{"formula": "Ag2ZnFe2S5", "sg": "Cc, #9", "xc": "r²SCAN", "net magnetic moment [μB per atom]": 0.00}
{"formula": "La4Ga9Ge", "sg": "Amm2", "xc": "r²SCAN", "formation energy [eV per atom]": -0.72}